When a (100)-oriented surface of trimanganese silicide (Mn3Si) [Pmmn, #59] (t_film = 4.1 Å) is calculated with PBEsol (remark: doubtful), the work function is 4.8 eV.
When a neutral Ge-on-Co antisite in MnCo2Ge [P4/mmm] (32-atom cell) is calculated with PBEsol, the average DOS within approximately ±0.4 eV of the Fermi level is 0.489 states/eV per atom, the spin polarization near the Fermi level is 3.24 %, the total magnetization of the cell is 40.01 Bohr magnetons and the highest spin moment of any atom is 3.004 Bohr magnetons.
When a neutral Al vacancy in Hf3AlC2 MAX phase [P63/mmc] (36-atom cell) is calculated with WC, the average DOS within approximately ±0.4 eV of the Fermi level is 0.331 states/eV per atom.
When a neutral Ca-on-Ru antisite (Ca_Ru) in Ru2CaBGe2 [P4/mmm, #123] (relative to the pure elements, supercell of 24 atoms) is calculated with PBEsol, the formation energy E_f is 2.6 eV.
We ran SevenNet-0 (machine-learned potential) on the (100) surface of CuBiSF2 [Cmcm] (5.8 Å film) and found that its surface formation energy is 0.4 J/m².
We ran SevenNet-l3i5+D3(BJ) (machine-learned potential) on BiIrS [Pca21, #29] and found that its bulk modulus K is 133 GPa.
We ran r2SCAN on a neutral missing O atom (V_O) (next to 3 In and 1 Zn) in In4ZnCdO8 [C2/m, #12] (calculated in a cell of 28 atoms) and found that its mean radial displacement of the defect's first coordination shell (positive outward) is 0.009 angstrom and its greatest distance moved by any host atom is 0.225 angstrom.
We ran HSE06 on the (100) surface of MgLa2Y [C2/m] (5.2 Å film) and found that its calculated band gap Eg is 0.0 eV.
When the RuSb(010) surface [Pnma, #62] (t_film = 7.6 Å) is calculated with HSE06, the work function is 4.6 eV.
When the SnPb3MgS5(11-20) surface [R3m, #160] (t_film = 8.1 Å) is calculated with HSEsol (remark: doubtful: the cells may differ in a second way, such as a distortion that only some of them made, so their differences needn't come from the stated change), the ionization energy is 5.1 eV.
We ran HSE06 on a thin (001)-oriented layer of Ni2Ir5Fe2 (about 11 Å thick, orientation given in the ordered crystal's axes, with copper in place of the outermost iron) and found that its net spin moment is 0.7 μB per atom.
When Co6Mn4SiGe [Amm2, #38] is calculated with SevenNet-l3i5 (machine-learned potential), the volume is 11 Å^3/atom.
We ran r2SCAN+SOC on a Bi dopant on a Se site (Bi_Se) in CuGePSe [R3m, #160] (1 out of 13) and found that its average DOS within approximately ±0.4 eV of the Fermi level is 0.202 states/eV per atom.
We ran r2SCAN on a neutral Ni-on-Pd antisite (Ni_Pd) in InNi2PdSb [P3m1, #156] (calculated in a cell of 30 atoms) and found that its average DOS within approximately ±0.4 eV of the Fermi level is 0.521 states/eV per atom.
We ran LDA on the NbZrHf2N3(11-20) surface [R3m, #160] (t_film = 6.3 Å) and found that its work function is 3.1 eV.
When Sc5SeS5 [C2/m, #12] is calculated with HSE06, the calculated band gap Eg is 0.0 eV.
When Ir substituting for Zn in ZnAl2O4 spinel [Fd-3m] (1 in 8) is calculated with PBEsol, the calculated energy separation between the highest filled and lowest empty states is 1.394 eV.
We ran HSE06 on a neutral missing Cl atom (V_Cl) in InHgTlCl6 [P312, #149] (calculated in a cell of 27 atoms) and found that its calculated maximum bandgap in the neighbourhood of the Fermi energy is 1.512 eV, its calculated energy separation between the highest filled and lowest empty states is 1.346 eV, its total magnetization of the cell is 1 Bohr magnetons and its highest spin moment of any atom is 0.415 Bohr magnetons.
When the Cu5CsSe3(100) surface [Pmma, #51] (t_film = 19.8 Å) is calculated with r2SCAN, the ionization energy is 4.2 eV.
We ran r2SCAN on a neutral missing Br atom (V_Br) (site 1 of 2) in cesium tribromocuprate(II) (CsCuBr3) [I4/mmm, #139] (relative to the pure elements, supercell of 30 atoms) and found that its formation energy E_f is 1.4 eV.
We ran WC on a N dopant on an As site (N_As) (site 6 of 8) in ordered Ga0.75Al0.25As [P3m1, #156] (1 out of 24) (remark: doubtful: it includes the strain energy of another functional's geometry) and found that its ΔE_sub is 0.3 eV.
We ran HSE06 on InNiLa [P-62m, #189] and found that its average DOS within approximately ±0.2 eV of the Fermi level is 0.699 states/eV per atom.
We ran r2SCAN on a C dopant on a N site (C_N) in AuRhSr2N [P4/mmm, #123] (1 out of 6) and found that its average DOS within approximately ±0.4 eV of the Fermi level is 0.370 states/eV per atom.
We ran N12-SX on the PbFrCO3F(11-20) surface [P-6m2, #187] (t_film = 13.5 Å) and found that its electron affinity χ is 1.4 eV.
When CuRuO4 [Pnc2, #30] is calculated with r2SCAN+rVV10, the average DOS within approximately ±0.4 eV of the Fermi level is 0.550 states/eV per atom.
When a (010) film of HfZr3Nb (about 14 Å thick (on the ordered crystal's own axes)) is calculated with PBEsol, the calculated band gap Eg is 0.0 eV.
When a Ti dopant on a Sc site (Ti_Sc) (next to 10 Al and 3 Cu) in Al4CuPdSc2 [Amm2, #38] (1 out of 8) is calculated with r2SCAN, the average DOS within approximately ±0.4 eV of the Fermi level is 0.363 states/eV per atom.
When the Ga3CoTi2(10-10) surface [P63/mmc, #194] (t_film = 13.0 Å) is calculated with PET-OMat-S (machine-learned potential), the surface formation energy is 1.3 J/m².
When the CoLa2Si(11-20) surface [R3m, #160] (t_film = 10.1 Å) is calculated with HSE06, the work function is 2.9 eV.
When the Sn4Au2Ni(110) surface [C2/m, #12] (t_film = 7.7 Å) is calculated with LDA (remark: doubtful: it includes the strain energy of another functional's geometry), the surface formation energy is 0.9 J/m².
We ran r2SCAN on a neutral missing Cl atom (V_Cl) (6-fold site) in rubidium copper trichloride (RbCuCl3) [I4/mmm, #139] (relative to the pure elements, supercell of 40 atoms) and found that its formation energy E_f is 0.9 eV.
We ran PBEsol on a Se dopant on an At site (Se_At) in YLiFr2At6 [Fm-3m, #225] (1 out of 24) (remark: doubtful) and found that its ΔE_sub is 1.5 eV.